Computed values

r²SCAN+U gives Bi2NiPdO6 in No. 14 a formation energy of -1.11 eV/atom.
r2SCAN meta-GGA predicts that Hf2AlGe3 in No. 38 has a formation energy of -0.52 eV/atom.
r²SCAN+U gives Ag2ZnNiF6 in No. 2 a formation energy of -1.95 eV/atom.
r²SCAN+rVV10 predicts that Tl3NdSm2S6 in No. 12 has a formation energy of -1.70 eV/atom.
r²SCAN+rVV10 predicts that Ba2ZnBi6 in C2/m has a formation energy of -0.47 eV/atom.
r²SCAN+rVV10 gives KTl2AsCl6 in No. 148 a formation energy of -1.27 eV/atom.
r2SCAN meta-GGA predicts that LaMg6Ag2 in No. 123 has a formation energy of -0.14 eV/atom.
r2SCAN meta-GGA predicts that ZrPd4As2 in P42/mnm has a formation energy of -0.56 eV/atom.
r²SCAN+rVV10 gives LiInI4 in No. 14 a formation energy of -0.86 eV/atom.
r2SCAN meta-GGA predicts that SrFeAgP in P4/nmm has a formation energy of -0.56 eV/atom.
r2SCAN meta-GGA gives CaSiO3 in No. 74 a formation energy of -3.08 eV/atom. As measured, CaSiO3 (α (cyclowollastonite), P-1) has a formation enthalpy of -1628.4 kJ/mol (298.15 K).
r2SCAN meta-GGA predicts that GaSbO3 in No. 54 has a formation energy of -1.68 eV/atom.